Computed values

Formula & Space group & Functional & Result \\
\hline
orthorhombic ordered In$_{0.4}$Ga$_{0.6}$As$_{0.4}$Sb$_{0.6}$ & Imm2, No. 44 & PET-MAD-S 1.6 (machine-learned potential) & Debye temperature from elastic constants 241.8 K \\
rhombohedral EuSeSnTe & R$\bar{3}$m, No. 166 & AM05+U+SOC & magnetic moment per atom 1.74 μB/atom \\